r2SCAN run on Nb4Li11O16 (Cm, no. 8) finished: calculated least direct gap = 0.37 eV
r2SCAN+U+rVV10 run on CuCaSrO2I2 (I4mm, no. 107) finished: calculated least direct gap = 1.08 eV
HSE06 run on V2Ca3O8 (Fddd, no. 70) finished: calculated least direct gap = 4.88 eV [measured: V2Ca3O8 (R3c): optical gap 3.5 eV (fundamental absorption boundary, optical absorption)]
HSE06 run on Sr3GeO (Pnma) finished: calculated least direct gap = 0.75 eV